When the Ca-Y-In compound CaYIn (space group P6₃/mmc, #194) is calculated with r2SCAN meta-GGA, the Y–In nearest-neighbor distance is 3.12 Å and the distance between nearest calcium atoms is 3.45 Å.

We ran r2SCAN meta-GGA on calcium iridate (CaIrO₃) (space group P6₃22, #182) and found that its Ir–O nearest-neighbor distance is 2.02 Å and its Ca–O nearest-neighbor distance is 2.37 Å.